Formula & Symmetry & Case & Theory & Remark & Result \\
\hline
Si₀.₇₅Ge₀.₂₅(001)-(2×1), clean surface & - & reaction SiH3CH3(g) → SiH2CH3* + H* (dissociative adsorption) at the two atoms of one dimer (bare Si and bare Si), A = 2.41 nm² per surface cell & r²SCAN+rVV10 & this method missed its lab check on barriers; one random arrangement of the alloy & activation barrier from the adsorbed state 0.42 eV; transition-state energy relative to the separated reactants -0.28 eV; reverse reaction barrier 2.02 eV; ΔE‡_overall, largest rise from any state to a subsequent one 0.42 eV \\
amorphous Y2O3 & - & reaction Y-O + HF → Y-F + H-O of one molecule with one Y-O bond, at one 2.25 Å bond picked as typical, with the attacked Y bonded to 6 O, and the leaving O to 4 Y at angles of 97°, 100° and 149° to the bond & r²SCAN+rVV10 & this method missed its lab check on reaction energies; a learned potential made the glass; other bonds change too; the search is unsure in glasses with a metal; the molecule falls apart with no barrier; the attacked bond doesn't fully break & change in Gibbs free energy on reaction at 1 bar per gaseous species and 25 °C -0.31 eV; change in Gibbs free energy on reaction at 1 bar per gaseous species and 400 °C 0.27 eV; change in Gibbs free energy on reaction at 1 bar per gaseous species and 900 °C 1.04 eV \\
H-passivated Si(100)-2×1 with each dimer atom bonded to one H & - & TiI4 adsorbed, A = 1.18 nm² per cell & HSE06-D3(BJ)//r²SCAN+rVV10 & not checked against measurements & adsorption energy for molecular (undissociated) adsorption, negative if favorable -0.81 eV \\
subsurface interstitial N under the Al/Ni-terminated NiAl(110) surface & - & 1.4 N atoms/nm², most stable site 2.15 to 4.3 Å deep & RPBE on rescaled rev-vdW-DF2 geometries & the same calculation in rev-vdW-DF2 missed its lab check on pure metals & absorption energy of N relative to NH₃(g) − 3/2 H₂(g) (negative = exothermic) 2.54 eV; ΔE vs. N(ads) 1.58 eV \\
monoanion [Ti(C₂O₄)(OH)₃(H₂O)]⁻ in water solution & - & distorted octahedral, singlet, ligand bound by 2 carboxyl O; ligand, in any protonation state: oxalate & ωB97M-V/SMD//B3LYP-D4 with no outer waters & - & Wiberg bond order, Ti–carboxyl O (minimum) 0.41; largest titanium–carboxyl oxygen Wiberg bond order 0.42; smallest Ti–O(hydroxide) Wiberg bond index (WBI) 0.93; highest WBI among the Ti–OH bonds 0.95; Ti–OH2 Wiberg bond index 0.21 \\
Si₂CN₄ & Aea2, no. 41 & P_C defect & DD-RSH-CAM & this charge state isn't settled & shortest P–N separation, defect charge -3 1.56 Å; P displacement from the ideal lattice site, charge state -3 1.18 Å \\
As(NMe2)3 adsorbed on bare Cu(111) & - & adsorbed as the whole molecule, 1.14 per square nanometre & r²SCAN+rVV10 & - & Bader net charge on the adsorbed molecule or its fragments 0.08 e; adsorbate-induced work-function shift, Δφ -1.76 eV \\
(100)-(2×1) Si₀.₅Ge₀.₅ with a single H on each dimer atom, having adsorbed 3.3 HCl per nm² & - & surface area of 1.23 nm² per cell & r²SCAN+rVV10 & a rebuilt layer, which a real surface needn't reach; from a provisional projection; one random arrangement of the alloy & mean ICOHP per Cl-Si bond, added Cl with 1 Si neighbors -7.28 eV; ICOBI_avg (Cl–Si) for added Cl with 1 Cl–Si bonds 0.89 \\
single gas-phase pair of neutral C and Cu atoms & - & lowest-energy electronic solution found, classical scattering integral over the repulsive part of the pair potential, energy as ECM & scalar-relativistic ωB97M-V & not checked against measurements & momentum-transfer cross section at 100 eV 1.87 Å²; momentum-transfer cross section at 300 eV 1.08 Å²; momentum-transfer cross section at 1000 eV 0.519 Å²; momentum-transfer cross section at 3000 eV 0.214 Å² \\
[MgF(OH)(H₂O)₄] in water & - & distorted octahedral, S = 0 & B3LYP-D4/C-PCM with no outer waters & - & harmonic wavenumber of the highest-frequency mode 3841 1/cm \\
beta-Si₃N₄ & P6₃/m, no. 176 & Sb_N defect, charge +1, spin 1/2, on the N site with 3 Si at a mean 1.74 Å, about Cs symmetry, nucleus: N with 3 Si at 1.75 to 1.76 Å, 2.69 Å from the atom with the most spin, mean of 2 alike & HSE06 & this charge is never the stable one & l = 1 component of the spin population in the atom's PAW sphere 0.080 electrons \\
polar orthorhombic (space group No. 29) Hf₀.₅Zr₀.₅O₂ co-substituted with Al (12.5% of cation sites) and Ce (6.25% of cation sites) plus compensating O-site vacancies (3.12% of O sites) & - & fully relaxed, one Hf₁₃Zr₁₃Al₄Ce₂O₆₂ special quasirandom structure (SQS), single-domain, x_1 along the long axis and x_3 along P, with P referenced to fluorite & PBEsol & not checked against measurements & effective thin-film piezoelectric constant d33,f, clamped in plane, along c -6.31 pm/V \\